Calculations on the Sb8Se9S3(001) surface [No. 2] with r2SCAN+rVV10 yield an electron affinity χ from a semilocal functional of 4.03 eV and an ionization potential (semilocal DFT) of 5.18 eV.

With the study of doping limits (r2SCAN, against HSE06's band edges), we obtain for La3InTe6 [No. 58] an E_C − E_F at the n-type doping limit of -0.071 eV.